First-principles data

According to rev-vdW-DF2, SiH$_2$CH$_3$* on Si-terminated PtSi(011) (b < a < c) at a preadsorbed F coverage of 5.1 nm⁻² (A = 1.58 nm²) has a net Bader charge on the adsorbate of 0.44 e, a work function change on adsorption of -0.25 eV and a highest harmonic wavenumber of the adsorbate of 3068 cm-1.